According to r2SCAN meta-GGA, HfRhKS$_{3}$ (P2$_{1}$/m) has an average partial charge on potassium by Bader partitioning of 0.83 e, an average partial charge on rhodium by Bader partitioning of 0.11 e, an average partial charge on hafnium by Bader partitioning of 2.17 e and an average partial charge on sulfur by Bader partitioning of -1.04 e.
At the r2SCAN meta-GGA level, LaGdCu2O4 (P-3m1) shows a separation of the two highest valence bands in the VBM spin channel of 0.00 eV.
At the r2SCAN meta-GGA level, Sc2CuAu2ZnAl2 (P-4m2) shows a plasma energy ħω_p of 4.68 eV, a root mean square (RMS) electron velocity on the Fermi surface of 7.96 ×10⁵ m/s, a resistivity–mean free path product (ρλ) of 18.7 ×10⁻¹⁶ Ω m², a smallest principal plasma frequency of 4.55 eV, an ω$_{p}$,max of 4.74 eV and a ρλ along the most favorable axis of 18.4 ×10⁻¹⁶ Ω m².
According to r2SCAN+U+rVV10, TiK₂Cl₄F (No. 123) has a CBM effective mass of 9.70 m_0.
According to r2SCAN+U, Mn$_{8}$Sr$_{16}$O$_{29}$ (P1) has a first-neighbor distance r(Mn–O) of 1.85 Å and a first-neighbor distance r(Sr–O) of 2.43 Å.
At the r2SCAN meta-GGA level, AgSeH (Ama2) shows a first-neighbor distance r(H–Se) of 1.47 Å and a first-neighbor distance r(Ag–Se) of 2.66 Å.
At the r2SCAN meta-GGA level, Ba2MgIn3Ge4 (P-4m2) shows a mean Bader atomic volume of barium of 28.6 Å³, a mean Bader atomic volume of magnesium of 8.8 Å³, a mean Bader atomic volume of indium of 25.0 Å³ and a mean Bader atomic volume of germanium of 31.2 Å³.
According to HSE06 hybrid DFT, C$_{4}$H$_{8}$BrNO$_{2}$ (P2$_{1}$2$_{1}$2$_{1}$) has a calculated smallest direct band-gap energy E$_{g}$,dir of 5.87 eV, a calculated SOC-corrected band gap of 5.74 eV and a calculated minimum vertical band gap in the presence of SOC of 5.74 eV.